Calculated properties

Cd3ZnS4 (Pm, monoclinic), (001)-plane biaxial strain: +1%, cell clamped out of plane / HSE06@PBE / calculated band-gap energy 2.15 eV
AsAlO3 (R3m, rhombohedral), at p = 4.5 GPa / HSE06@PBE / calculated band-gap energy 5.35 eV
GeSi2O6 (C222) / r²SCAN / calculated band-gap energy 5.19 eV
Sn2GaNbO6 (P4/mmm, tetragonal) / HSE06@PBE / calculated band-gap energy 2.35 eV